Simulation summary

Calculations on TaNbTiVSe8 in P-1 with vdW-DF-C09 (remark: doubtful: it includes the strain energy of another functional's geometry) yield an energy of mixing from Nb2TiVSe8 and Ta2TiVSe8 in the C2/m structure of -0.198 meV/atom.